First-principles data

mBJ run on ordered CdS₀.₈Se₀.₂ [I4/m], +2% uniaxial deformation along [001], cell otherwise fixed finished: median of the optical transition energies = 5.463 eV
r2SCAN+rVV10 run on ordered FeCl₀.₅I₂.₅ [Amm2] finished: net magnetic moment μ = 1.02 μB/atom